Fe2Ga3Al3 [#10], Li atom occupying a Ga lattice site (Li_Ga) (site 2 of 3), 1 in every 12 substituted | GGA-PBE | lattice constant a: 6.290 Å | lattice constant b: 6.342 Å | lattice constant c: 6.385 Å | mean distance from the doped site to its 2 nearest neighbours: 2.571 Å | change in volume per atom: -0.383 %
bcc In | GGA-PBE | density of states within about 0.4 eV of the Fermi level: 0.450 states/eV per atom